| formula | symmetry | system | theory | remark | result |
|---|---|---|---|---|---|
| WMoS2Se2 | - | sheet | GGA-PBE | - | conduction-band effective mass 0.44 mₑ |
| triclinic Se3As2S11 | P-1 | - | PET-OMat-S+D3(BJ) (machine-learned potential) | - | E_form 0.15 eV per atom |
| monoclinic CoTiNi2Ge4 | Pm | - | PET-OMat-S (machine-learned potential) | without LO-TO splitting | highest optical phonon frequency at Γ 291 1/cm |
| tetragonal HgZnTe2 | P-4m2 | uniaxial strain ε = -1.5% along [110] | GGA-PBEsol | - | a 4.421 Å; cell parameter along the c axis 6.346 Å; ρ_calc 6.979 g/cm^3; average nearest-neighbor distance 2.684 Å; shortest center-to-vertex distance in the Zn coordination polyhedron 2.644 Å; largest Zn–ligand distance in the first coordination shell 2.644 Å |
| delta2-molybdenum mononitride | - | - | GGA-PBE | doubtful: the k-mesh, or the interpolation on it, may be too coarse | mean density of states in a window of roughly ±0.2 eV centred on E_F 0.475 states/eV per atom; average v_F 6.844 10⁵ m/s |
| trigonal Cd2STe | P3m1 | - | PBE+D3 | - | G_VRH 10.82 GPa; Young's modulus E in the Hill approximation 30.08 GPa; elastic stiffness constant C11 62.64 GPa; elastic stiffness constant C12 39.27 GPa; elastic stiffness constant C13 32.77 GPa; elastic stiffness constant C33 75.54 GPa |
| rhombohedral GaAlO3 | R3m | biaxially strained by +2% in the (0001) plane | PBE+D4 | - | directionally averaged hole effective mass (harmonic mean) 0.717 mₑ; energy relative to the unstrained structure 11.20 meV per atom; average in-plane normal stress (+ tensile, − compressive) 8.871 GPa |
| rhombohedral Cd2Zn3S4Se | R3m | biaxially strained by -3.6% in the (0001) plane | GGA-PBEsol | - | a 3.790 Å; cell parameter along the c axis 50.44 Å; ρ_calc 4.986 g/cm^3; average nearest-neighbor distance 2.366 Å; shortest center-to-vertex distance in the S coordination polyhedron 2.298 Å; largest S–ligand distance in the first coordination shell 2.483 Å |
| orthorhombic Pt2GeSi | Pmn21 | - | GGA-PBE | - | largest Ge–ligand distance in the first coordination shell 2.995 Å |
| rocksalt yttrium monoselenide | - | biaxially strained by -1.2% in the (001) plane | DFT-LDA | without LO-TO splitting | highest optical phonon frequency at Γ 238 1/cm |
| cubic InSn | Pm-3m | - | AM05 | - | mean density of states in a window of roughly ±0.2 eV centred on E_F 0.506 states/eV per atom; average v_F 13.52 10⁵ m/s; relative energy E_rel (reference: C222 structure) -26.93 meV per atom |
| orthorhombic Pb2TiHfO6 | Pmm2 | - | SevenNet-0 (machine-learned potential) | - | E_form -2.47 eV per atom |
| WSeTe | - | freestanding sheet, biaxially strained in plane by +1% | WC | - | calculated E_g (direct) 1.379 eV |
| SnSi4C5 | R3m | - | DFT-LDA | - | directionally averaged hole effective mass (harmonic mean) 0.616 mₑ |
| rhombohedral Ga2NP | R3m | under an applied pressure of 12 GPa | PET-MAD-S 1.6 (machine-learned potential) | - | volume 14.3 Å³ per atom |
| rhombohedral TiNiSi4 | R-3m | - | GGA-PBEsol | - | volume 14.5 Å³ per atom |
| orthorhombic W2MoReS8 | Pmm2 | uniaxial strain ε = -0.75% along [100] | GFN1-xTB (tight binding) | doubtful: it relaxed to a cell whose proportions differ from the given one's by over 8% | volume 17.2 Å³ per atom |
| rhombohedral NiAgCu2 | R-3m | - | MACE-MPA-0 (machine-learned potential) | - | lowest zone-centre optic mode frequency (negative when imaginary) 62.13 1/cm |
| TlI (thallous iodide) | - | freestanding sheet | GGA-PBE | - | EA 2.61 eV |
| monoclinic Cr3Se4 | - | - | GGA-PBE | - | volume 20.0 Å³ per atom |
| orthorhombic Rb2Pd3Se4 | Fddd | uniaxial strain ε = -1% along [010] | GGA-PBEsol | - | energy relative to the unstrained structure 0.258 meV per atom; uniaxial stress σ (positive in tension) -0.297 GPa |
| TiTaMoAl | F-43m | - | PET-OMat-S (machine-learned potential) | - | volume 16.5 Å³ per atom |
| trigonal CdHgSSe | P3m1 | - | PET-OMAD-S (machine-learned potential) | without LO-TO splitting | highest optical phonon frequency at Γ 281 1/cm |
| Sn2AlTaO6 | P4/mmm | - | revPBE | - | volume 12.5 Å³ per atom |